Formula	Space group	System	Theory	Result
ZnBeTe$_{2}$	#8	(010) slab, 8.2 Å slab	hybrid DFT (HSE06)	theoretical band gap 2.73 eV
ScYSe$_{2}$	#164	neutral Se vacancy defect (VSe), 36-site supercell	DFT-PBEsol	near-Fermi-level density of states (DOS, window half-width ≈ 0.4 eV) 0.669 states/eV per atom
Pb6SnSe2Te5	I4mm	-	DFT-PBEsol	theoretical maximum bandgap in the neighbourhood of the Fermi energy 0.276 eV; theoretical highest occupied to lowest unoccupied eigenvalue gap 0.276 eV
FeYF$_{6}$	#12	isolated sheet, 2-layer-thick film	rVV10	maximum site-projected spin moment 3.998 Bohr magnetons
Ta3AlB8	P6/mmm	-	DFT (r2SCAN)	near-Fermi-level density of states (DOS, window half-width ≈ 0.4 eV) 0.234 states/eV per atom
BiLaKCsSe$_{4}$	#10	-	hybrid DFT (HSE06)	reciprocal of the direction-averaged inverse hole effective mass 0.711 m_e; alloy formation enthalpy from the P2/m parent compounds Cs$_{2}$LaBiSe$_{4}$ and K$_{2}$LaBiSe$_{4}$ 19.97 meV per atom
rhombohedral potassium niobium oxide	#160	H replacing O (HO), site fraction 1/21	DFT (r2SCAN)	lattice constant a 5.656 angstrom; unit-cell edge length c 6.937 angstrom; mean distance between the dopant and its 2 nearest neighbours 2.178 angstrom; relative change in volume per atom -1.288 %
hafnium disilicide	#15	-	DFT (LDA)	near-Fermi-level density of states (DOS, window half-width ≈ 0.4 eV) 0.269 states/eV per atom